With PBEsol ΔSCF on r2SCAN+rVV10 geometries, we obtain for a surface Ni atom (bonded to 4 Si, and to Cl of the adsorbate; 0.1 Å above the adsorbate-free surface's top heavy atom; one of 2 alike) beside intact adsorbed PCl3 on bare NiSi(010), in the setting Pnma, whose b is the shortest axis (coverage 0.89 per nm²) (remark: its lab check passed, but had no case like this; the thin slab distorts; the surface is metastable, as it has a lower form; at best metastable, as a reacted form is lower) a Ni 2p3/2 core-level shift with respect to the substrate line of -0.75 eV.

With r2SCAN on HSE06 geometries, we obtain for a Mg-on-Si substitution complexed with a Ge-on-Si substitution in α-quartz SiO₂ (charge -1, spin 1/2, about C1 symmetry, nucleus: O with 2 Si at 1.61 to 1.63 Å, 5.01 Å from the atom with the most spin) (remark: HSE06, which gave the structure, may spread the hole too far) a quadrupolar coupling constant χ of oxygen-17 of -5.02 MHz and a spin density integrated over the atom's Voronoi cell of 0.035 electrons.

With PBEsol on HSE06 geometries, we obtain for a Hf-on-Al substitution complexed with a Hf-on-Al substitution in wurtzite AlN (space group P6₃mc) (charge +1, spin 1/2, about Cs symmetry, nucleus: Hf with 4 N at 2.03 to 2.08 Å, part of the defect and with the most spin, mean of 2 alike) a spin density integrated over the atom's Voronoi cell of 0.256 electrons.

Calculations on a Ga vacancy with added H (charge +1; spin moment 1 μB; 1.4 Å into the amorphous InGa3Zn2O8 from the interface; nearest its centre are In at 0.9 Å, O at 1.3 Å and H at 1.9 Å) in a stack of amorphous HfO₂ on an amorphous InGa₃Zn₂O₈ substrate with PBEsol on HSE06 geometries (remark: atoms' shifts narrowly missed their lab check; one small model of the interface; includes a wider rearrangement of the stack; atoms move off their sites; the passivant doesn't stay bonded at the defect) yield a defect-induced Zn 2p core-level binding energy shift (initial-state approximation, single atom at 3.4 Å from the defect centre, higher-valued of 2 groups there) of 0.23 eV, an initial-state O 1s binding energy shift due to the defect, for a single atom 3.6 Å from the defect centre of -0.67 eV, an initial-state O 1s binding energy shift due to the defect, for a single atom 3.7 Å from the defect centre of -0.02 eV, an initial-state Ga 2p binding energy shift due to the defect, for a single atom 4.6 Å from the defect centre of -0.21 eV, an initial-state O 1s binding energy shift due to the defect, for a single atom 4.6 Å from the defect centre of 0.02 eV and an initial-state In 3d binding energy shift due to the defect, for a single atom 4.7 Å from the defect centre of 0.10 eV.

With r2SCAN ΔSCF on r2SCAN+rVV10 geometries, we obtain for an O atom (bonded to Ru, and to Hf of the surface) of intact adsorbed RuO4 on hydroxylated monoclinic HfO₂(001) surface (7.6 bridging OH/nm²) (adsorption density 0.95 nm⁻²) (remark: not checked against measurements) an initial-state contribution to the oxygen 1s chemical shift from oxygen bonded to ruthenium in RuO₄ vapour of -0.19 eV.

Calculations on a La vacancy complexed with a Hf-on-La substitution in hexagonal La₂O₃ (charge -1, spin 1/2, about C1 symmetry, nucleus: La with 7 O at 2.35 to 2.77 Å, 2.5 Å from the atom with the most spin) with hybrid DFT (HSE06) (remark: this charge is never the stable one; not fully relaxed; the isotropic part lacks core polarization) yield a ¹³⁹La isotropic hyperfine coupling constant of 36.9 MHz and a ¹³⁹La dipolar hyperfine term A_dip (A∥ = A_iso + 2A_dip) of 16.9 MHz.

Calculations on a neutral Sb atom on Si's site in clean Si(001)-2×1, strained by −3.0% in its plane (2.22 nm² cell) with rev-vdW-DF2//r2SCAN+rVV10 (remark: r2SCAN+rVV10 missed its lab check; may include the trapping of the dopant's carrier) yield a segregation energy from the ninth to the top atomic layer, negative if favourable of -1.72 eV, an E_seg(9→2), negative = favourable of -0.54 eV, an E(layer 3, between dimer rows) − E(layer 9) of -0.25 eV, an E_seg, 9th → 3rd layer, under a dimer row (negative if favorable) of -0.21 eV, a segregation energy from layer 9 to layer 4 (between dimer rows), negative if favorable of -0.29 eV and a segregation energy from the ninth to the fourth atomic layer (under a dimer row), negative if favourable of -0.15 eV.

With RPBE//r2SCAN+rVV10, we obtain for the reaction 1/2 O2(g) → O(surface) on diamond(111), with one H on each top C atom, after adsorbing 9.1 O per nm² (periodic surface cell, 0.88 nm² in area) (remark: r2SCAN+rVV10 missed its lab check on metals) a mean ΔE_rxn from zero up to this coverage of -1.35 eV and an interval-averaged reaction energy (coverage from 2.3/nm² to the current coverage) of -1.38 eV.